Task: estimate the ωB97M-V//r²SCAN+rVV10 result for the reaction Al* + WCl6(g) → [1 W in Al's place, with 3 Cl adsorbed]* + AlCl3(g) at a top Al atom (originally bonded to 3 O) on pristine amorphous Al2O3 surface (1.11 nm² cell) (remark: not checked against measurements; one patch of a glass that a learned potential made).
Answer: reaction energy of the conversion -3.06 eV